## Ca2MnNpO6 [R-3]
HSE06 hybrid DFT results
size of the largest magnetic moment inside any manganese atomic sphere: 4.11 Bohr magnetons
size of the largest magnetic moment inside any neptunium atomic sphere: 1.30 Bohr magnetons

## RbAg2TeCl8 [P-1]
HSE06 hybrid DFT results
size of the largest magnetic moment inside any silver atomic sphere: 0.17 Bohr magnetons
size of the largest magnetic moment inside any chlorine atomic sphere: 0.14 Bohr magnetons

## CsLiNbCl6 [P-31c]
HSE06 hybrid DFT results
size of the largest magnetic moment inside any niobium atomic sphere: 0.65 Bohr magnetons

## Cu2(HF)2(HF2)F2 [C2/c]
HSE06 hybrid DFT results
size of the largest magnetic moment inside any copper atomic sphere: 0.44 Bohr magnetons

## TlZnRuF6 [Imma]
HSE06 hybrid DFT results
size of the largest magnetic moment inside any ruthenium atomic sphere: 0.65 Bohr magnetons

## KHg2PdBr8 [P-1]
HSE06 hybrid DFT results
size of the largest magnetic moment inside any palladium atomic sphere: 0.52 Bohr magnetons
size of the largest magnetic moment inside any bromine atomic sphere: 0.14 Bohr magnetons

## Ba4AgF10 [R-3m]
HSE06 hybrid DFT results
size of the largest magnetic moment inside any silver atomic sphere: 0.64 Bohr magnetons

## Rb3CuMn2Cl9 [C2/m]
HSE06 hybrid DFT results
size of the largest magnetic moment inside any manganese atomic sphere: 4.39 Bohr magnetons
size of the largest magnetic moment inside any copper atomic sphere: 0.62 Bohr magnetons

## C14H14CuN4O6 [P-1]
HSE06 hybrid DFT results
size of the largest magnetic moment inside any copper atomic sphere: 0.78 Bohr magnetons

## Li2MnWO6 [R3]
HSE06 hybrid DFT results
size of the largest magnetic moment inside any manganese atomic sphere: 2.55 Bohr magnetons

## Cu2(PO4)F [C2/c]
HSE06 hybrid DFT results
size of the largest magnetic moment inside any copper atomic sphere: 0.80 Bohr magnetons

## C2H12Fe2N2O10P2 [P21/c]
HSE06 hybrid DFT results
size of the largest magnetic moment inside any iron atomic sphere: 4.08 Bohr magnetons

## pyrite-type rhodium disulphide
HSE06 hybrid DFT results
size of the largest magnetic moment inside any rhodium atomic sphere: 0.67 Bohr magnetons

## K2AgVCl6 [C2/m]
HSE06 hybrid DFT results
size of the largest magnetic moment inside any vanadium atomic sphere: 1.75 Bohr magnetons

## Cr2Ti3Sn(PO4)6 [P1]
HSE06 hybrid DFT results
size of the largest magnetic moment inside any chromium atomic sphere: 3.27 Bohr magnetons
size of the largest magnetic moment inside any titanium atomic sphere: 0.69 Bohr magnetons

## Ag2CuFeF7 [C2/c]
HSE06 hybrid DFT results
size of the largest magnetic moment inside any iron atomic sphere: 4.08 Bohr magnetons
size of the largest magnetic moment inside any copper atomic sphere: 0.82 Bohr magnetons
size of the largest magnetic moment inside any fluorine atomic sphere: 0.10 Bohr magnetons

## MnP2O7 [P21]
HSE06 hybrid DFT results
size of the largest magnetic moment inside any manganese atomic sphere: 2.59 Bohr magnetons

## LiBiCoF6 [P-31c]
HSE06 hybrid DFT results
size of the largest magnetic moment inside any cobalt atomic sphere: 2.65 Bohr magnetons

## Ce4MgTi3O12 [P-1]
HSE06 hybrid DFT results
size of the largest magnetic moment inside any cerium atomic sphere: 0.95 Bohr magnetons
size of the largest magnetic moment inside any titanium atomic sphere: 0.65 Bohr magnetons

## LiMn(PO4)F [P-1]
HSE06 hybrid DFT results
size of the largest magnetic moment inside any manganese atomic sphere: 3.37 Bohr magnetons

## HgFeO3 [P21/m]
HSE06 hybrid DFT results
size of the largest magnetic moment inside any iron atomic sphere: 3.51 Bohr magnetons
size of the largest magnetic moment inside any oxygen atomic sphere: 0.13 Bohr magnetons

## NaFeV2O7 [C2]
HSE06 hybrid DFT results
size of the largest magnetic moment inside any iron atomic sphere: 4.06 Bohr magnetons

## Mo3SeCl7 [Cm]
HSE06 hybrid DFT results
size of the largest magnetic moment inside any molybdenum atomic sphere: 1.88 Bohr magnetons

## Fe(HF2)F2 [C2/c]
HSE06 hybrid DFT results
size of the largest magnetic moment inside any iron atomic sphere: 4.12 Bohr magnetons

## Sr3LaMn4O12 [Pmm2]
HSE06 hybrid DFT results
size of the largest magnetic moment inside any manganese atomic sphere: 2.84 Bohr magnetons

## K2CuHgF6 [I4/m]
HSE06 hybrid DFT results
size of the largest magnetic moment inside any copper atomic sphere: 0.81 Bohr magnetons

## BiFePaO5 [C2/c]
HSE06 hybrid DFT results
size of the largest magnetic moment inside any iron atomic sphere: 3.27 Bohr magnetons

## RbMnVO4 [P63]
HSE06 hybrid DFT results
size of the largest magnetic moment inside any manganese atomic sphere: 4.01 Bohr magnetons

## ScUO4 [P21/c]
HSE06 hybrid DFT results
size of the largest magnetic moment inside any uranium atomic sphere: 0.87 Bohr magnetons

## CoRuF5 [C2/c]
HSE06 hybrid DFT results
size of the largest magnetic moment inside any cobalt atomic sphere: 2.62 Bohr magnetons
size of the largest magnetic moment inside any ruthenium atomic sphere: 0.66 Bohr magnetons

## sanguite (potassium trichloridocuprate(II))
HSE06 hybrid DFT results
size of the largest magnetic moment inside any copper atomic sphere: 0.65 Bohr magnetons

## V3OF5 [C2/m]
HSE06 hybrid DFT results
size of the largest magnetic moment inside any vanadium atomic sphere: 2.24 Bohr magnetons
size of the largest magnetic moment inside any oxygen atomic sphere: 0.16 Bohr magnetons